PBEsol+DMFT gives TiSn3S6Se2 (R-3m, #166) a largest lasting moment of a d shell in the paramagnet of 0.053 μB and a largest instantaneous moment of a d shell of 1.394 μB.
HSE06 predicts that ordered In0.5Ga0.5Sb (C222, #21) has a density of states within about 0.4 eV of the Fermi level of 0.367 states/eV per atom.